Simulation summary

| Compound | System | Theory | Remark | ¹⁷O C_Q [MHz] |
|---|---|---|---|---|
| a-InGaZnO₄ obtained at a quenching rate of 270 K ps⁻¹ | O atom (bonded to 2 In and 1 Zn; 2.89 Å from the defect) at an O vacancy holding two H (charge 0; as two H on metals; the missing O was bonded to 2 In and 2 Ga; nearest metals Ga at 1.8 Å, In at 2.1 Å, Ga at 2.4 Å, In at 2.5 Å and In at 3.6 Å) | LAK on r2SCAN geometries | such values missed their lab check; a learned potential made the glass | 5.40 |